Simulation summary

tetragonal Al5 Cu1 Ru4 in P4/mmm; PET-OMAD-S (machine-learned potential); VRH shear modulus G: 94.78 GPa; VRH Young's modulus: 242.5 GPa; C11: 276.5 GPa; C12: 143.0 GPa; C13: 130.0 GPa; C33: 289.3 GPa
trigonal Fe2 Mn1 in P-3m1; DFT (PBEsol); VRH shear modulus G: 109.6 GPa; VRH Young's modulus: 286.0 GPa; C11: 431.7 GPa; C12: 160.7 GPa; C13: 140.6 GPa; C33: 451.3 GPa
monoclinic Si4 Ti2 V3 in P2_1/c; PET-OMat-S (machine-learned potential); VRH shear modulus G: 108.3 GPa; VRH Young's modulus: 267.8 GPa; polycrystalline Poisson's ratio ν (Hill average): 0.236; longitudinal sound velocity v_l (polycrystalline): 8.095 km/s; transverse wave speed c_T in a polycrystalline solid: 4.759 km/s; Debye temperature from elastic constants: 652.8 K
hexagonal C1 Ca1 F1 O3 Rb1 in P-6m2; DFT (PBEsol); VRH shear modulus G: 26.99 GPa; VRH Young's modulus: 69.71 GPa; C11: 96.27 GPa; C12: 33.62 GPa; C13: 34.04 GPa
orthorhombic Ag1 Ga1 Hg2 S2 Se2 in Fmm2; PET-OMat-S (machine-learned potential); VRH shear modulus G: 16.57 GPa; VRH Young's modulus: 44.67 GPa; highest zone-center phonon frequency of the computed cell: 294.1 cm-1; AgHg2GaSe4–AgHg2GaS4 mixing energy (I-42m endmembers as reference): 5.270 meV atom⁻¹; polycrystalline Poisson's ratio ν (Hill average): 0.347; longitudinal sound velocity v_l (polycrystalline): 3.351 km/s
orthorhombic I4 Na2 Sn1 in Cmmm; DFT (PBEsol); VRH shear modulus G: 6.66 GPa; VRH Young's modulus: 16.70 GPa; polycrystalline Poisson's ratio ν (Hill average): 0.253; longitudinal sound velocity v_l (polycrystalline): 2.169 km/s; transverse wave speed c_T in a polycrystalline solid: 1.247 km/s; Debye temperature from elastic constants: 123.5 K
orthorhombic Br4 Cs1 F4 Rb3 in Amm2; r2SCAN meta-GGA; VRH shear modulus G: 8.18 GPa; VRH Young's modulus: 21.80 GPa; RbBrF–CsBrF mixing energy (I4/mmm endmembers as reference): 6.530 meV atom⁻¹; polycrystalline Poisson's ratio ν (Hill average): 0.332; longitudinal sound velocity v_l (polycrystalline): 2.892 km/s; transverse wave speed c_T in a polycrystalline solid: 1.449 km/s
VPd in P4/mmm; MEAM (force field); VRH shear modulus G: 61.97 GPa; VRH Young's modulus: 170.0 GPa; C11: 266.7 GPa; C12: 167.3 GPa; C13: 213.7 GPa; C33: 290.5 GPa
rhombohedral Li1 Lu1 Se2 in R-3m; PET-MAD-S 1.6 (machine-learned potential); VRH shear modulus G: 30.52 GPa; VRH Young's modulus: 74.56 GPa; polycrystalline Poisson's ratio ν (Hill average): 0.221; longitudinal sound velocity v_l (polycrystalline): 3.649 km/s; transverse wave speed c_T in a polycrystalline solid: 2.183 km/s; Debye temperature from elastic constants: 256.6 K
rhombohedral Se3 Ti2 in R-3; PET-MAD-S 1.6 (machine-learned potential); VRH shear modulus G: 47.18 GPa; VRH Young's modulus: 114.2 GPa; C11: 118.8 GPa; C12: 29.21 GPa; C13: 44.61 GPa; C33: 118.3 GPa
rhombohedral Al1 Ga4 N2 P3 in R3m; PET-OMAD-S (machine-learned potential); VRH shear modulus G: 51.12 GPa; VRH Young's modulus: 131.2 GPa; polycrystalline Poisson's ratio ν (Hill average): 0.283; empirically estimated Vickers hardness: 7.719 GPa; longitudinal sound velocity v_l (polycrystalline): 6.257 km/s; transverse wave speed c_T in a polycrystalline solid: 3.440 km/s
LiRaAgAs2 in F222; PET-MAD-S 1.6 (machine-learned potential); VRH shear modulus G: 29.31 GPa; VRH Young's modulus: 73.74 GPa; polycrystalline Poisson's ratio ν (Hill average): 0.258; longitudinal sound velocity v_l (polycrystalline): 3.634 km/s; transverse wave speed c_T in a polycrystalline solid: 2.075 km/s; Debye temperature from elastic constants: 238.2 K
orthorhombic Ag1 Mo6 in Fmmm; EAM (force field); VRH shear modulus G: 95.44 GPa; VRH Young's modulus: 249.2 GPa; polycrystalline Poisson's ratio ν (Hill average): 0.305; longitudinal sound velocity v_l (polycrystalline): 5.793 km/s; transverse wave speed c_T in a polycrystalline solid: 3.067 km/s; Debye temperature from elastic constants: 405.2 K
rhombohedral Co2 Cu5 in R-3m; MEAM (force field); VRH shear modulus G: 58.33 GPa; VRH Young's modulus: 156.2 GPa; C11: 262.3 GPa; C12: 123.2 GPa; C13: 104.8 GPa; C33: 263.9 GPa
orthorhombic As1 Cu3 Te4 in Pmn2_1; PET-OMat-S (machine-learned potential); VRH shear modulus G: 15.64 GPa; VRH Young's modulus: 42.62 GPa; polycrystalline Poisson's ratio ν (Hill average): 0.362; longitudinal sound velocity v_l (polycrystalline): 3.495 km/s; transverse wave speed c_T in a polycrystalline solid: 1.625 km/s; Debye temperature from elastic constants: 181.2 K
cubic ordered Fe3Si0.25Ge0.75 in Pm-3m; SevenNet-0 (machine-learned potential); VRH shear modulus G: 37.02 GPa; VRH Young's modulus: 103.1 GPa; highest zone-center phonon frequency of the computed cell: 305.4 cm-1; Fe3Ge–Fe3Si mixing energy (Fm-3m endmembers as reference): -2.766 meV atom⁻¹; polycrystalline Poisson's ratio ν (Hill average): 0.392; longitudinal sound velocity v_l (polycrystalline): 5.047 km/s